Computed values

Calculations on Mn3B4 [Immm] with RPA@PBEsol (remark: doubtful: it includes the strain energy of another functional's geometry) yield a formation energy of -0.37 eV per atom. As measured, it has a formation enthalpy of -236.4 kJ/mol (orthorhombic, 298 K). With MACE-MPA-0 (machine-learned potential), we obtain for PbSe3Sn3Te [Amm2, orthorhombic] a formation energy of -0.43 eV per atom. Calculations on HfSnGe2O8 [Pmmm] with r²SCAN yield a formation energy of -2.25 eV per atom. Calculations on ordered Mg0.2Zn0.8S [I-4m2, tetragonal] with GGA-PBEsol yield a formation energy of -0.94 eV per atom. With r²SCAN, we obtain for Au6Se6Te [R-3m, rhombohedral] a formation energy of 0.12 eV per atom. Calculations on Mg2CdZnSe4 (magnesium cadmium zinc selenide) [I-42m, tetragonal] with r²SCAN+D3(BJ) yield a formation energy of -1.11 eV per atom. Calculations on La3BiAs2 [Immm] with r²SCAN+SOC yield a formation energy of -1.63 eV per atom. With HSE, we obtain for RhCu5 [R32] (remark: doubtful: it includes the strain energy of another functional's geometry) a formation energy of 0.02 eV per atom. With LDA, we obtain for ZnPb2I6 (zinc lead iodide) [C2/m, monoclinic] a formation energy of -0.86 eV per atom. Calculations on Y2ZrC3 (yttrium zirconium carbide) [I4/mmm, tetragonal] with TPSS (remark: doubtful: it includes the strain energy of another functional's geometry) yield a formation energy of -0.44 eV per atom. With r²SCAN, we obtain for Cu3NbSe3Te [R3m] a formation energy of -0.55 eV per atom. With BLYP, we obtain for K2ScH5 [P4/mmm] (remark: doubtful: it includes the strain energy of another functional's geometry) a formation energy of -0.32 eV per atom. With WC, we obtain for Br2Cu2HgI2 [P1, triclinic] (remark: doubtful: it includes the strain energy of another functional's geometry) a formation energy of -0.40 eV per atom. Calculations on Ga2Se3TeTl2 [R3m, rhombohedral] with SevenNet-l3i5+D3(BJ) (machine-learned potential) yield a formation energy of -0.27 eV per atom. Calculations on RuS2 (ruthenium sulfide) [P42/mnm, tetragonal] with WC yield a formation energy of -0.50 eV per atom. Experimentally, RuS2 (Pa-3) has a formation enthalpy of -201 kJ/mol. Calculations on W2Co3Cu intermetallic [R-3m, rhombohedral] with HSE (remark: doubtful: the cells may be in different spin or electronic states, so their differences needn't come from the stated change) yield a formation energy of 0.15 eV per atom.